- amorphous SiO2 with 4.1 OH per nm², etch step (*O)SiF3 + FNO(g) → *ONO + SiF4(g) (FNO breaking the last Si-O back bond; once the site has reacted with 2 HF), at the Si that starts bonded to F at 1.56, F at 1.57, F at 1.57 and O at 1.60 Å, whose 1.60 Å bond breaks, 1.45 nm² cell: HSE06-D3(BJ)//r²SCAN+rVV10 with a CCSD(T) cluster correction (remark: r2SCAN+rVV10 missed its lab check on barriers; a lower path may exist; one patch of a glass that a learned potential made; one site of one small amorphous model; the surface is metastable, as it has a lower form) activation barrier relative to the adsorbed reactants 0.39 eV, transition state energy E_TS referenced to the free reactants 0.03 eV, ΔE‡_rev (from an intermediate) 0.33 eV, overall energy barrier (largest increase from any state to a subsequent one, including desorption) 0.39 eV
- thermal ALD of Ru on Ru(0001) from RuO4, then (CH3)3CNH2, doses: 10 Pa for 2 s then 100 Pa for 10 s, with 5 s purges: a mean-field microkinetic model on r²SCAN+rVV10//rev-vdW-DF2 (worse than guessing on published processes) (remark: this model missed its lab check; no growth of Ru, with solid RuO2 favoured; that may be false, as this functional puts deposition too far uphill) net Ru growth per cycle at 100 °C 0.00 atoms/nm², net Ru growth per cycle at 200 °C 0.00 atoms/nm², net Ru growth per cycle at 300 °C 0.00 atoms/nm², net Ru growth per cycle at 400 °C 0.00 atoms/nm²
- tetragonal (P42/nmc) HfO2 co-doped with 9.38 at.% La and 9.38 at.% P (cation basis), cell and ions relaxed to zero stress, single Hf26La3P3O64 SQS cell: r2SCAN meta-GGA (remark: the same calculation in r2SCAN+rVV10 missed its lab check; the tetragonal cell is distorted, and is tetragonal only on average) average low-frequency dielectric constant at constant strain 30.0, lowest principal clamped static permittivity ε^S 25.1, median principal value of the static relative permittivity tensor, constant strain 30.7, highest principal static relative permittivity at constant strain 34.1
- hydroxylated monoclinic HfO2(-111) with terminal and bridging OH densities of 2.3 and 2.3 nm⁻² respectively, band of the antisymmetric Hf-O stretch of O bonded to three Hf (mixed with the skeletal bend at Hf bonded to seven O; one mode per cell) at the reacting site after the step O-H* + HfI4 → O-HfI3* + HI, in-plane cell area of 1.3 nm²: r²SCAN+rVV10 (remark: the product may have lower forms) average interatomic distance in the bonds that stretch 1.993 Å, bond-projected interatomic force constant in Cartesian coordinates 12.1 eV/Å², share of the assigned vibration in the band 46 %
- H3O⁺-assisted hydrolysis of Ga(OH)2(H2O)–PH2 (a cluster mimicking GaP) at the Ga–P bond in water, 1 further explicit water, etchant at 1 mol/L, hydrolysis: ωB97M-V/SMD//B3LYP-D4 (remark: this method missed its lab check; includes the metal's uptake of water; the metal may hold too few waters; with so few waters the separated reactants lie too high, so the etchant seems too reactive) ΔG of the reactant complex vs. separated reactants (25 °C) -24.6 kJ/mol, ΔG‡ of the first step (H transfer) measured from the separated reactants at 25 °C 41.9 kJ/mol, Gibbs free energy of the intermediate (bond intact, no new ligand other than water on the metal) relative to the separated reactants at 25 °C -6.2 kJ/mol, ΔG_PC relative to isolated reactants (T = 25 °C) -11.1 kJ/mol
- baddeleyite (zirconium dioxide), osmium substituting for zirconium, total magnetic moment 0 μB for q = -2 and 1 μB for q = -3, metastable configuration at q = -2: DD-r²SCAN (remark: one charge is never the lowest (negative U)) total mass-weighted distortion ΔQ (-2/-3) 17.95 amu^½ Å, ΔR_max between charge states -2 and -3 1.24 Å
- otherwise H-terminated Si(001)-2×1, band of the Ge-Si stretch of SiH2 bonded to C and Ge (one mode per cell) at the reacting site after the step SiH3CH3(g) → SiH2CH3* + H* (at the two atoms of one dimer (bare Ge and bare Ge)), in-plane cell area of 2.4 nm²: r²SCAN+rVV10 (remark: not checked against measurements; this method's intensities are noisy on Si and Ge, and weak ones by twofold or more; the product may have lower forms) IR intensity per cell from the dynamic dipole normal to the surface 0.0 km/mol
- the reaction Ir(cyclo[CCH2CH2CHCHCH2CH2CH])(MeCp)* → Ir(MeCp)* + cyclo[CCH2CH2CHCHCH2CH2CH]* on Ir(111) precovered with 5.0 O per nm², 1.61 nm² cell: RPBE//rev-vdW-DF2 (remark: only an estimate, as no saddle converged) E_a from the adsorbed reactant 2.07 eV, E_a,rev (from separately adsorbed products) 2.87 eV